Simulation summary

We ran DFT-HSE06 on Sn3GeS8 [C2, no. 5] (remark: doubtful: it includes the strain energy of another functional's geometry) and found that its enthalpy of mixing ΔH_mix from the I-42d end members GeS2 and SnS2 is -1.495 meV/atom.